La2Pd3Ge5 (space group Ibam) was studied in DFT-r2SCAN, where its interband ε2 (3 eV) equals 13 and its interband ε2 (5 eV) equals 8.8.
SrRu4Bi12 (space group Im-3) was studied in r²SCAN+rVV10, where its interband ε2 (3 eV) equals 21 and its interband ε2 (5 eV) equals 7.3.
Ta7Ir (space group Pm-3) was studied in DFT-r2SCAN, where its interband ε2 (3 eV) equals 19 and its interband ε2 (5 eV) equals 9.2.
zinc-blende SnGe was studied in DFT-r2SCAN, where its interband ε2 (3 eV) equals 17 and its interband ε2 (5 eV) equals 12.